Relaxed structures from a DFT study of a Ge vacancy near the interface of HfO2 on Ge(001)

They can include metastable forms and reference structures, such as a clean host or a free molecule. Learned potentials proposed many of the starting structures, and made any amorphous part.

A periodic cell (Ge87H4Hf37O86, charge -4), relaxed in r2SCAN:
214
Lattice="11.3521 0 0 0 11.3521 0 -0.0988 -0.4446 27.7928" pbc="T T T"
Ge 0.338 2.492 0.496
Ge 8.156 5.522 0.52
Ge 5.876 7.944 0.508
Ge 11.109 8.818 0.513
Ge 2.661 0.098 0.609
Ge 5.088 3.214 0.7
Ge 3.3 5.006 0.719
Ge 8.787 11.317 0.702
Ge 9.821 7.042 1.696
Ge 7.07 9.805 1.717
Ge 4.19 1.37 2.013
Ge 1.459 4.079 2.007
Ge 6.927 4.098 2.044
Ge 4.201 6.915 1.964
Ge 1.317 9.954 2.025
Ge 10.11 1.405 2.1
Ge 11.293 5.633 3.189
Ge 8.484 8.441 3.264
Ge 2.859 8.503 3.329
Ge 5.597 11.135 3.267
Ge 8.48 2.75 3.377
Ge 5.629 5.599 3.482
Ge 0.095 0.009 3.616
Ge 2.683 2.59 3.555
Ge 7.018 1.256 4.696
Ge 9.888 4.256 4.719
Ge 1.364 7.045 4.668
Ge 4.191 4.101 4.803
Ge 7.06 7.081 4.781
Ge 9.909 9.826 4.762
Ge 4.025 10.075 4.911
Ge 1.607 1.133 5.251
Ge 11.324 2.778 6.112
Ge 2.765 5.596 6.119
Ge 5.58 8.513 6.103
Ge 8.458 11.25 6.146
Ge 5.545 2.595 6.202
Ge 8.479 5.65 6.174
Ge 0.069 8.507 6.192
Ge 3.902 0.996 7.312
Ge 1.708 10.154 7.264
Ge 7.022 4.122 7.494
Ge 4.186 7.038 7.533
Ge 9.883 1.358 7.55
Ge 1.37 4.194 7.582
Ge 9.954 7.061 7.563
Ge 7.036 9.858 7.584
Ge 0.029 -0.141 8.828
Ge 5.582 -0.039 8.908
Ge 2.859 2.698 8.868
Ge 5.599 5.563 8.905
Ge 2.714 8.482 8.88
Ge 8.462 2.775 8.964
Ge -0.018 5.622 8.997
Ge 8.519 8.479 8.979
Ge 1.363 1.33 10.268
Ge 7.044 7.005 10.279
Ge 4.21 9.812 10.307
Ge 7.053 1.322 10.354
Ge 4.188 4.165 10.377
Ge 9.938 4.163 10.387
Ge 1.378 7.061 10.419
Ge 9.97 9.909 10.413
Ge 2.774 -0.089 11.683
Ge 8.499 5.659 11.705
Ge 5.604 8.377 11.712
Ge 8.564 0.026 11.822
Ge 0.011 2.669 11.786
Ge 5.653 2.746 11.776
Ge 2.725 5.564 11.822
Ge -0.009 8.471 11.921
Ge 7.042 9.903 13.024
Ge 4.131 1.346 13.13
Ge 7.259 4.076 13.106
Ge 4.177 6.965 13.195
Ge 1.317 4.134 13.269
Ge 9.879 7 13.294
Ge 1.467 9.935 13.31
Ge 10.018 1.332 13.397
Ge 5.88 5.63 14.278
Ge 5.494 -0.186 14.398
Ge 10.803 5.094 14.488
Ge 8.177 8.364 14.509
Ge 9.109 3.285 14.58
Ge 3.174 8.735 14.596
Ge 2.612 2.531 14.663
O 6.754 7.212 14.71
Ge 0.248 0.08 14.891
O 4.391 9.985 15.247
H 6.285 0.489 15.548
O 1.474 1.331 15.552
H 11.239 5.374 15.913
O 5.854 5.188 16.017
O 3.509 2.828 16.137
O 2.599 8.445 16.223
O 7.973 8.804 16.246
O 8.712 3.014 16.314
O 3.005 5.616 16.36
O 10.883 10.791 16.353
O 8.458 5.929 16.677
Hf 6.572 7.105 16.837
O 0.018 7.899 17.009
O 4.944 8.028 17.236
O 4.311 0.529 17.336
Hf 7.487 4.168 17.448
Hf 1.835 6.896 17.417
O 8.081 0.485 17.485
O 5.774 3.006 17.496
Hf 3.982 4.387 17.538
Hf 4.005 9.786 17.527
O 2.074 10.639 17.533
Hf 2.415 1.31 17.676
Hf 6.196 1.081 17.94
O 0.26 5.639 17.927
Hf 0.24 9.705 18.023
O 2.202 3.323 18.131
Hf 8.165 9.805 18.138
Hf 9.825 6.701 18.176
O 6.1 10.263 18.175
O 5.822 5.596 18.369
Hf 9.724 1.542 18.502
O 7.595 7.696 18.521
O 0.489 1.206 18.567
O 9.847 8.608 18.798
O 2.809 5.666 18.895
O 1.872 8.314 18.887
O 9.846 10.89 18.864
O 8.028 2.696 18.973
O 10.453 3.469 18.966
O 8.316 5.234 18.959
Hf 0.896 4.267 19.294
O 3.948 9.883 19.556
O 2.88 1.127 19.749
O 5.743 0.959 19.846
O 4.254 3.749 19.889
Hf 6.77 6.431 19.918
O 0.604 10.212 20.039
O 7.736 10.18 20.124
O 10.231 6.135 20.169
Hf 9.057 4.012 20.462
O 5.954 8.157 20.499
Hf 0.998 0.853 20.645
O 10.065 1.38 20.607
Hf 5.733 10.236 20.567
Hf 2.422 9.101 20.734
O 1.236 2.872 20.832
Hf 4.426 2.071 20.907
Hf 3.399 5.426 20.851
O 1.247 5.441 21.005
Hf 9.558 10.416 20.971
O 7.851 5.442 21.32
O 3.347 7.356 21.322
O 5.362 5.775 21.473
O 10.45 3.937 21.921
Hf 10.985 6.729 21.938
O 9.539 8.585 21.89
O 8.051 3.018 22.031
O 4.188 9.56 22.02
O 2.028 10.841 21.971
O 0.9 8.311 22.106
O 5.435 0.339 22.22
O 10.923 -0.137 22.349
O 8.374 0.16 22.366
Hf 5.165 7.769 22.399
O 3.202 1.75 22.474
O 5.338 3.139 22.539
O 3.036 4.392 22.542
Hf 1.011 3.881 22.64
O 6.754 9.237 22.706
Hf 9.664 1.847 22.765
Hf 6.774 4.506 22.752
Hf 3.654 -0.117 23.3
O 6.767 6.735 23.347
O 0.345 2.053 23.417
O 9.541 6.426 23.354
Hf 0.62 9.865 23.432
O 0.668 5.722 23.509
Hf 8.383 8.193 23.633
Hf 6.809 -0.197 23.752
Hf 3.842 3.219 24.001
O 4.596 7.502 24.311
O 2.469 9.829 24.251
O 9.495 3.384 24.413
O 10.367 9.023 24.417
O 9.422 0.927 24.624
O 5.023 10.453 24.618
O 1.856 3.677 24.679
O 7.33 4.633 24.679
O 6.86 1.583 24.797
O 4.819 4.748 24.834
O 3.11 1.387 24.912
O 8.013 9.885 24.871
O 0.355 -0.197 25.132
Hf 9.318 5.368 25.078
Hf 1.123 1.689 25.285
Hf 6.066 6.32 25.295
O 8.125 7.034 25.446
Hf 1.441 5.709 25.469
Hf 3.66 8.861 25.59
Hf 9.774 10.564 25.614
Hf 8.411 2.313 25.744
O 2.194 7.505 25.686
O 10.972 5.712 26.128
O 11.059 2.399 26.622
O 5.219 7.825 26.649
O 8.605 4.114 26.91
O 8.578 0.534 26.992
O 2.505 4.921 26.958
H 0.333 7.991 26.996
H 5.459 2.389 27.071
O 3.289 10.006 27.173
O 1.543 0.942 27.54
O 6.683 6.042 27.544
O 9.903 9.741 27.584

A periodic cell (Ge87H4Hf37O86, charge -3, net moment 1 μB), relaxed in r2SCAN:
214
Lattice="11.3521 0 0 0 11.3521 0 -0.0988 -0.4446 27.7928" pbc="T T T"
Ge 0.376 2.475 0.501
Ge 8.17 5.514 0.518
Ge 5.885 7.938 0.5
Ge 11.109 8.805 0.481
Ge 2.682 0.076 0.608
Ge 5.119 3.207 0.686
Ge 3.319 4.985 0.714
Ge 8.796 11.318 0.693
Ge 9.84 7.023 1.686
Ge 7.094 9.792 1.704
Ge 4.229 1.354 1.986
Ge 1.492 4.053 2.029
Ge 6.95 4.091 2.046
Ge 4.215 6.898 1.954
Ge 1.327 9.919 1.994
Ge 10.13 1.394 2.101
Ge 11.314 5.616 3.193
Ge 8.497 8.426 3.249
Ge 5.636 11.135 3.242
Ge 2.858 8.475 3.305
Ge 8.501 2.738 3.381
Ge 5.643 5.593 3.475
Ge 0.088 -0.057 3.588
Ge 2.764 2.578 3.554
Ge 7.03 1.257 4.695
Ge 9.922 4.228 4.727
Ge 1.367 7.039 4.667
Ge 4.22 4.11 4.819
Ge 7.069 7.079 4.769
Ge 9.899 9.803 4.767
Ge 4.027 10.082 4.833
Ge 1.592 1.119 5.182
Ge 2.767 5.597 6.115
Ge 5.569 8.528 6.098
Ge 8.46 11.249 6.141
Ge 5.579 2.611 6.209
Ge -0.009 2.757 6.191
Ge 8.493 5.644 6.182
Ge 0.058 8.489 6.191
Ge 3.926 1.061 7.326
Ge 1.642 10.159 7.263
Ge 7.028 4.144 7.502
Ge 4.176 7.054 7.52
Ge 9.865 1.344 7.576
Ge 1.389 4.21 7.605
Ge 9.942 7.066 7.57
Ge 7.026 9.87 7.574
Ge 5.572 -0.033 8.911
Ge 2.871 2.724 8.899
Ge 5.591 5.585 8.909
Ge 2.717 8.51 8.873
Ge 0.005 11.209 8.861
Ge 8.456 2.796 8.977
Ge -0.03 5.634 9.007
Ge 8.504 8.492 8.985
Ge 1.362 1.337 10.27
Ge 7.038 7.016 10.284
Ge 4.2 9.83 10.312
Ge 7.039 1.343 10.356
Ge 4.187 4.195 10.395
Ge 9.937 4.172 10.4
Ge 1.365 7.087 10.414
Ge 9.947 9.913 10.433
Ge 2.766 -0.077 11.694
Ge 8.495 5.671 11.713
Ge 5.599 8.388 11.715
Ge 8.544 0.038 11.829
Ge 0.012 2.677 11.791
Ge 5.644 2.764 11.785
Ge 2.716 5.592 11.826
Ge -0.023 8.482 11.931
Ge 7.027 9.915 13.032
Ge 4.123 1.361 13.134
Ge 7.252 4.089 13.107
Ge 4.169 6.983 13.201
Ge 1.309 4.151 13.271
Ge 9.872 7.009 13.304
Ge 1.457 9.945 13.313
Ge 10.01 1.345 13.394
Ge 5.871 5.641 14.28
Ge 5.483 -0.173 14.405
Ge 10.793 5.104 14.495
Ge 8.167 8.373 14.513
Ge 9.099 3.296 14.578
Ge 3.163 8.747 14.601
Ge 2.602 2.544 14.665
O 6.748 7.219 14.705
Ge 0.239 0.09 14.894
O 4.376 10 15.243
H 6.281 0.498 15.549
O 1.461 1.344 15.544
H 11.233 5.375 15.92
O 5.841 5.194 16.011
O 3.508 2.834 16.131
O 2.59 8.449 16.222
O 7.969 8.81 16.244
O 8.698 3.016 16.302
O 2.998 5.62 16.357
O 10.876 10.796 16.35
O 8.452 5.932 16.671
Hf 6.567 7.107 16.838
O 0.011 7.903 17.009
O 4.941 8.039 17.223
O 4.309 0.533 17.338
Hf 1.829 6.898 17.417
O 8.076 0.486 17.486
O 5.768 3.011 17.494
Hf 7.482 4.17 17.45
Hf 3.976 4.391 17.537
Hf 4.001 9.793 17.534
O 2.069 10.643 17.529
Hf 2.411 1.311 17.685
Hf 6.195 1.088 17.946
O 0.255 5.639 17.919
Hf 0.236 9.707 18.026
O 2.196 3.325 18.127
Hf 8.16 9.808 18.141
Hf 9.821 6.703 18.175
O 6.096 10.268 18.182
O 5.821 5.6 18.363
Hf 9.722 1.54 18.505
O 7.59 7.698 18.518
O 0.487 1.202 18.57
O 9.844 8.608 18.805
O 2.803 5.668 18.893
O 1.867 8.317 18.886
O 9.844 10.888 18.861
O 8.025 2.699 18.968
O 10.451 3.467 18.962
O 8.315 5.237 18.956
Hf 0.892 4.271 19.293
O 3.943 9.884 19.559
O 2.877 1.126 19.748
O 5.742 0.963 19.85
O 4.25 3.748 19.884
Hf 6.77 6.431 19.917
O 0.596 10.21 20.044
O 7.735 10.179 20.126
O 10.234 6.129 20.166
Hf 9.06 4.014 20.459
O 5.954 8.157 20.499
Hf 0.995 0.853 20.648
O 10.063 1.379 20.607
Hf 5.73 10.236 20.565
Hf 2.418 9.097 20.736
O 1.236 2.872 20.829
Hf 4.423 2.073 20.906
Hf 3.399 5.424 20.85
O 1.248 5.441 21.008
Hf 9.56 10.406 20.969
O 7.853 5.442 21.318
O 3.346 7.353 21.321
O 5.364 5.772 21.468
O 10.451 3.94 21.919
Hf 10.984 6.724 21.937
O 9.537 8.578 21.892
O 8.055 3.015 22.029
O 4.186 9.555 22.022
O 2.025 10.836 21.975
O 0.898 8.307 22.109
O 5.433 0.331 22.221
O 10.918 -0.138 22.351
O 8.373 0.153 22.368
Hf 5.165 7.763 22.396
O 3.202 1.745 22.475
O 5.339 3.139 22.535
O 3.04 4.39 22.542
Hf 1.013 3.88 22.636
Hf 6.779 4.5 22.747
O 6.755 9.226 22.711
Hf 9.663 1.84 22.76
Hf 3.653 -0.125 23.299
O 0.345 2.051 23.412
O 9.54 6.421 23.353
O 6.767 6.72 23.35
Hf 0.617 9.863 23.432
O 0.665 5.718 23.515
Hf 8.383 8.188 23.635
Hf 6.807 -0.207 23.747
Hf 3.846 3.213 23.999
O 4.597 7.49 24.31
O 2.463 9.824 24.26
O 9.5 3.379 24.415
O 10.363 9.023 24.419
O 9.403 0.931 24.626
O 5.019 10.439 24.617
O 1.859 3.674 24.676
O 7.335 4.611 24.683
O 6.832 1.58 24.789
O 4.818 4.736 24.85
O 3.111 1.383 24.915
O 8.008 9.88 24.876
O 0.347 -0.192 25.131
Hf 9.325 5.364 25.071
Hf 1.128 1.691 25.274
Hf 6.068 6.307 25.29
O 8.125 7.021 25.448
Hf 1.44 5.698 25.47
Hf 3.666 8.851 25.581
Hf 9.769 10.568 25.607
Hf 8.378 2.324 25.723
O 2.203 7.488 25.699
O 10.971 5.712 26.133
O 11.106 2.413 26.642
O 5.229 7.813 26.646
O 8.61 4.106 26.914
O 8.578 0.545 27
O 2.483 4.891 26.975
H 0.329 7.99 26.961
H 5.498 2.382 27.061
O 3.32 9.981 27.188
O 1.561 0.913 27.551
O 6.695 6.035 27.558
O 9.903 9.736 27.58

A periodic cell (Ge87H4Hf37O86), relaxed in r2SCAN:
214
Lattice="11.3521 0 0 0 11.3521 0 -0.0988 -0.4446 27.7928" pbc="T T T"
Ge 11.108 8.797 0.443
Ge 0.423 2.447 0.51
Ge 8.175 5.516 0.509
Ge 5.874 7.953 0.484
Ge 2.706 0.039 0.609
Ge 5.128 3.208 0.688
Ge 3.295 4.961 0.741
Ge 8.815 11.33 0.701
Ge 9.857 7.006 1.652
Ge 7.092 9.796 1.703
Ge 4.224 1.355 1.982
Ge 6.967 4.09 2.035
Ge 4.22 6.9 1.952
Ge 1.315 9.912 1.98
Ge 10.19 1.37 2.131
Ge 1.512 3.985 2.102
Ge 11.313 5.587 3.173
Ge 8.502 8.416 3.211
Ge 5.685 11.207 3.228
Ge 8.535 2.733 3.349
Ge 2.787 8.43 3.276
Ge 5.651 5.593 3.451
Ge 2.813 2.519 3.63
Ge 0.129 11.254 3.635
Ge 7.083 1.282 4.694
Ge 9.95 4.196 4.715
Ge 1.351 6.992 4.66
Ge 7.1 7.06 4.729
Ge 9.872 9.79 4.735
Ge 4.201 9.893 4.725
Ge 4.242 4.13 4.806
Ge 1.665 1.01 5.325
Ge 2.775 5.59 6.108
Ge 11.315 8.408 6.131
Ge 8.474 11.247 6.134
Ge 0.01 2.739 6.221
Ge 5.673 2.704 6.162
Ge 8.516 5.627 6.179
Ge 5.637 8.472 6.161
Ge 1.44 10.061 7.206
Ge 4.048 1.236 7.268
Ge 7.065 4.184 7.525
Ge 4.174 7.041 7.513
Ge 9.854 1.354 7.566
Ge 1.39 4.221 7.591
Ge 9.913 7.037 7.593
Ge 7.051 9.884 7.575
Ge 2.735 8.558 8.832
Ge -0.026 -0.112 8.883
Ge 5.552 -0.026 8.881
Ge 2.858 2.752 8.903
Ge 5.599 5.603 8.924
Ge 8.468 2.816 8.99
Ge -0.032 5.632 9.017
Ge 8.499 8.495 9.001
Ge 1.383 1.335 10.258
Ge 7.031 1.369 10.331
Ge 7.038 7.028 10.292
Ge 4.188 9.864 10.296
Ge 4.201 4.207 10.389
Ge 9.946 4.178 10.412
Ge 1.35 7.119 10.382
Ge 9.942 9.901 10.441
Ge 2.767 -0.062 11.715
Ge 8.498 5.691 11.724
Ge 5.591 8.412 11.709
Ge 8.53 0.05 11.814
Ge 0.024 2.685 11.789
Ge 5.641 2.775 11.787
Ge 2.713 5.619 11.807
Ge -0.02 8.492 11.945
Ge 7.019 9.931 13.022
Ge 4.126 1.381 13.137
Ge 7.248 4.103 13.081
Ge 4.168 7.002 13.19
Ge 1.31 4.169 13.259
Ge 9.875 7.02 13.316
Ge 1.454 9.957 13.316
Ge 10.012 1.352 13.373
Ge 5.871 5.653 14.272
Ge 5.486 -0.153 14.41
Ge 10.789 5.109 14.505
Ge 8.161 8.388 14.512
Ge 9.083 3.31 14.554
Ge 3.165 8.76 14.608
Ge 2.598 2.564 14.673
O 6.754 7.225 14.67
Ge 0.236 0.102 14.907
O 4.372 10.018 15.213
H 6.297 0.507 15.541
O 1.448 1.367 15.515
H 11.25 5.35 15.931
O 5.843 5.198 15.983
O 3.52 2.848 16.111
O 8.65 3.019 16.246
O 2.587 8.456 16.209
O 7.966 8.826 16.225
O 3.005 5.628 16.35
O 10.87 10.804 16.345
O 8.459 5.937 16.646
Hf 6.567 7.112 16.829
O 0.019 7.906 16.996
O 4.951 8.069 17.172
O 4.32 0.548 17.342
Hf 7.473 4.174 17.446
Hf 1.829 6.901 17.414
O 8.083 0.488 17.494
O 5.759 3.024 17.494
Hf 3.969 4.395 17.543
Hf 4.013 9.812 17.547
O 2.073 10.647 17.513
Hf 2.417 1.307 17.727
O 0.258 5.629 17.887
Hf 6.209 1.107 17.973
Hf 0.242 9.704 18.038
O 2.192 3.326 18.117
Hf 9.828 6.698 18.156
Hf 8.16 9.811 18.152
O 6.094 10.282 18.191
O 5.824 5.613 18.336
Hf 9.729 1.529 18.529
O 7.577 7.709 18.501
O 0.487 1.19 18.581
O 9.842 8.599 18.786
O 8.02 2.704 18.944
O 8.315 5.248 18.94
O 2.796 5.668 18.893
O 1.862 8.322 18.881
O 9.846 10.878 18.881
O 10.453 3.463 18.952
Hf 0.891 4.28 19.291
O 3.938 9.883 19.562
O 2.877 1.122 19.762
O 5.744 0.972 19.87
O 4.247 3.748 19.887
Hf 6.767 6.44 19.907
O 0.611 10.211 20.047
O 10.252 6.114 20.147
O 7.728 10.179 20.132
Hf 9.071 4.031 20.445
O 5.953 8.162 20.501
O 10.059 1.386 20.618
Hf 5.722 10.241 20.569
Hf 0.99 0.852 20.67
Hf 2.411 9.093 20.741
O 1.235 2.876 20.824
Hf 4.424 2.081 20.927
Hf 3.397 5.42 20.855
O 1.25 5.441 21.018
Hf 9.543 10.403 20.988
O 7.864 5.46 21.303
O 3.346 7.351 21.318
O 5.369 5.771 21.454
O 10.45 3.963 21.919
Hf 10.977 6.716 21.933
O 9.527 8.575 21.9
O 8.058 3.021 22.011
O 4.177 9.553 22.026
O 2.014 10.831 21.993
O 0.888 8.301 22.112
O 5.42 0.33 22.235
O 10.907 -0.14 22.36
O 8.361 0.155 22.38
Hf 5.158 7.759 22.389
O 3.195 1.747 22.488
O 5.337 3.154 22.556
Hf 1.015 3.888 22.632
O 3.044 4.4 22.56
Hf 6.794 4.502 22.723
O 6.748 9.219 22.725
Hf 9.652 1.842 22.756
Hf 3.639 -0.129 23.304
O 0.337 2.055 23.4
O 9.524 6.422 23.351
O 6.751 6.704 23.355
Hf 0.605 9.854 23.434
O 0.648 5.719 23.533
Hf 8.372 8.186 23.643
Hf 6.788 -0.217 23.754
Hf 3.843 3.217 24.017
O 4.58 7.473 24.31
O 2.443 9.817 24.282
O 9.49 3.376 24.416
O 10.348 9.024 24.431
O 9.374 0.94 24.64
O 5 10.421 24.626
O 1.849 3.679 24.687
O 7.316 4.585 24.678
O 6.789 1.57 24.803
O 3.092 1.383 24.927
O 4.775 4.721 24.947
O 7.994 9.878 24.894
O 0.329 -0.185 25.137
Hf 9.317 5.368 25.058
Hf 1.117 1.698 25.25
Hf 6.049 6.288 25.279
Hf 1.415 5.685 25.48
O 8.107 7.002 25.46
Hf 3.661 8.838 25.566
Hf 9.754 10.575 25.601
Hf 8.332 2.342 25.701
O 2.206 7.459 25.74
O 10.946 5.731 26.145
O 5.237 7.808 26.638
O 11.151 2.425 26.681
O 8.594 4.104 26.921
H 0.359 8.018 26.929
O 8.586 0.566 27.04
H 5.481 2.339 27.071
O 2.377 4.846 27.056
O 3.367 9.932 27.232
O 1.582 0.87 27.583
O 6.692 6.048 27.607
O 9.881 9.718 27.595

A periodic cell (Ge87H4Hf37O86), relaxed in r2SCAN:
214
Lattice="11.3521 0 0 0 11.3521 0 -0.0988 -0.4446 27.7928" pbc="T T T"
Ge 0.332 2.397 0.494
Ge 8.137 5.476 0.548
Ge 5.839 7.896 0.52
Ge 11.131 8.707 0.485
Ge 2.646 0.023 0.627
Ge 5.103 3.177 0.656
Ge 3.283 4.938 0.673
Ge 8.837 11.205 0.73
Ge 9.833 6.967 1.686
Ge 7.064 9.755 1.73
Ge 4.202 1.335 1.965
Ge 1.47 4.017 1.995
Ge 4.196 6.818 1.996
Ge 1.316 9.866 2.005
Ge 10.106 1.345 2.141
Ge 6.919 4.035 2.052
Ge 11.298 5.558 3.168
Ge 8.486 8.38 3.233
Ge 5.663 11.194 3.249
Ge 2.795 8.392 3.289
Ge 8.468 2.704 3.397
Ge 2.798 2.616 3.519
Ge 5.642 5.506 3.519
Ge 0.084 11.24 3.586
Ge 9.917 4.192 4.714
Ge 1.361 6.955 4.654
Ge 9.877 9.779 4.74
Ge 4.199 9.86 4.745
Ge 7.004 1.268 4.787
Ge 7.096 7.013 4.754
Ge 4.241 4.016 4.931
Ge 1.533 1.244 5.055
Ge 2.791 5.585 6.121
Ge 5.651 8.434 6.123
Ge 11.321 8.366 6.113
Ge 8.485 11.234 6.131
Ge 11.327 2.765 6.185
Ge 8.521 5.616 6.159
Ge 3.103 -0.055 6.525
Ge 5.565 2.52 6.482
Ge 7.08 4.163 7.509
Ge 4.201 7.023 7.535
Ge 1.41 9.805 7.488
Ge 7.032 9.892 7.531
Ge 9.874 1.339 7.564
Ge 1.392 4.218 7.559
Ge 9.912 7.036 7.577
Ge 5.478 0.12 8.67
Ge -0.008 -0.107 8.906
Ge 2.881 2.816 8.921
Ge 5.655 5.609 8.914
Ge 8.495 2.813 8.977
Ge -0.014 5.639 9.035
Ge 2.774 8.424 8.974
Ge 8.503 8.525 9.001
Ge 1.435 1.355 10.24
Ge 4.234 9.943 10.225
Ge 7.003 1.369 10.267
Ge 7.058 7.067 10.291
Ge 4.239 4.249 10.396
Ge 9.96 4.19 10.401
Ge 9.951 9.922 10.443
Ge 1.37 7.062 10.457
Ge 2.828 -0.023 11.685
Ge 8.531 5.733 11.708
Ge 5.642 8.497 11.686
Ge 8.524 0.07 11.783
Ge 0.067 2.739 11.775
Ge 5.675 2.798 11.764
Ge 2.747 5.626 11.869
Ge 0.01 8.518 11.948
Ge 4.169 1.418 13.135
Ge 7.266 4.153 13.05
Ge 7.047 9.985 13.053
Ge 4.214 7.077 13.183
Ge 10.028 1.387 13.321
Ge 1.356 4.18 13.285
Ge 9.909 7.05 13.31
Ge 1.516 9.999 13.262
Ge 5.921 5.718 14.261
Ge 5.514 -0.098 14.444
Ge 9.089 3.343 14.506
Ge 10.81 5.127 14.488
Ge 8.218 8.436 14.516
Ge 3.211 8.842 14.606
Ge 2.638 2.581 14.686
O 6.8 7.29 14.685
Ge 0.296 0.154 14.812
O 4.379 10.103 15.258
O 1.464 1.408 15.489
H 6.307 0.571 15.578
H 11.268 5.364 15.916
O 5.898 5.251 15.974
O 3.529 2.858 16.15
O 8.608 3.079 16.183
O 2.576 8.491 16.17
O 8.052 8.881 16.236
O 10.963 10.779 16.218
O 3.073 5.677 16.339
O 8.502 6.003 16.642
Hf 6.606 7.162 16.834
O 0.025 7.979 17.046
O 5.017 8.18 17.167
Hf 7.49 4.225 17.423
Hf 1.908 6.95 17.391
O 4.374 0.613 17.481
O 8.099 0.555 17.529
O 5.768 3.093 17.521
O 2.134 10.732 17.485
Hf 3.994 4.43 17.555
Hf 4.052 9.872 17.667
Hf 2.45 1.386 17.792
O 0.317 5.679 17.779
Hf 0.348 9.8 17.93
Hf 6.264 1.208 18.095
O 2.201 3.401 18.138
Hf 9.887 6.743 18.13
Hf 8.155 9.882 18.134
O 5.848 5.694 18.331
O 6.177 10.358 18.29
O 7.65 7.773 18.497
O 0.508 1.221 18.608
Hf 9.749 1.556 18.597
O 9.947 10.855 18.688
O 2.082 8.44 18.792
O 8.008 2.744 18.921
O 10.457 3.507 18.878
O 8.328 5.294 18.927
O 2.844 5.731 18.882
O 9.97 8.57 19.028
Hf 0.864 4.389 19.27
O 4.053 9.988 19.67
O 2.859 1.165 19.821
O 4.265 3.744 19.922
Hf 6.807 6.505 19.912
O 5.836 1.01 20.004
O 10.374 6.027 20.019
O 0.65 10.239 19.986
O 7.946 10.209 20.187
Hf 9.12 4.1 20.416
O 6.003 8.219 20.527
O 10.051 1.515 20.629
Hf 0.96 0.926 20.736
Hf 2.472 9.133 20.73
Hf 9.881 9.864 20.698
Hf 5.894 10.295 20.733
O 1.179 2.939 20.771
Hf 3.42 5.427 20.849
Hf 4.431 2.085 21.001
O 1.323 5.467 20.996
O 7.916 5.54 21.295
O 3.356 7.378 21.296
O 5.394 5.798 21.432
O 9.408 8.269 21.83
O 10.488 4.332 21.902
Hf 10.898 6.578 21.938
O 8.103 3.112 21.974
O 0.763 8.298 21.952
O 1.93 10.845 22.022
O 4.152 9.571 22.073
O 10.706 10.96 22.236
O 5.331 0.36 22.357
Hf 5.132 7.79 22.397
O 3.13 1.771 22.495
O 8.057 0.361 22.571
O 5.328 3.17 22.63
Hf 0.992 3.906 22.583
O 3.034 4.42 22.576
Hf 9.455 1.683 22.699
Hf 6.801 4.543 22.692
O 6.702 9.284 22.728
O 0.282 1.948 23.154
O 6.718 6.74 23.348
Hf 3.554 -0.135 23.353
Hf 0.568 9.755 23.383
O 0.725 5.781 23.505
O 9.507 6.365 23.451
Hf 8.334 8.132 23.663
Hf 6.695 -0.204 23.929
Hf 3.762 3.233 24.04
O 2.418 9.671 24.203
O 4.553 7.473 24.316
O 9.461 3.342 24.432
O 10.309 8.932 24.378
O 1.699 3.625 24.626
O 7.238 4.64 24.635
O 9.56 0.879 24.684
O 4.881 10.435 24.724
O 2.909 1.347 24.907
O 7.991 9.849 24.912
O 6.915 1.511 25.041
O 4.677 4.719 24.997
O 0.365 -0.317 25.084
Hf 0.918 1.651 25.091
Hf 9.23 5.319 25.117
Hf 5.989 6.273 25.284
Hf 1.372 5.67 25.458
O 8.039 7.003 25.485
Hf 3.598 8.806 25.596
Hf 9.781 10.465 25.608
Hf 8.541 2.223 25.835
O 2.145 7.438 25.791
O 10.913 5.668 26.14
O 10.991 2.294 26.65
O 5.162 7.753 26.684
O 8.553 4.064 26.947
H 5.487 2.325 27.049
O 2.417 4.786 26.955
H 0.407 7.908 26.99
O 8.656 0.419 27.058
O 3.28 9.923 27.23
O 1.462 0.797 27.617
O 6.675 6.014 27.625
O 9.91 9.609 27.615
